With HSE06 on r²SCAN geometries, we obtain for a Ga atom (bonded to 4 O; 3.27 Å from the defect) at interstitial H (charge +1; as a hydroxyl; nearest metals Ga at 2.3 Å, Zn at 2.6 Å, Zn at 2.8 Å, Ga at 3.3 Å and In at 3.5 Å) in low-density amorphous InGaZnO₄ (5.24 g/cm³) (remark: such values missed their lab check; a learned potential made the glass) a ⁷¹Ga C_Q of 14.7 MHz.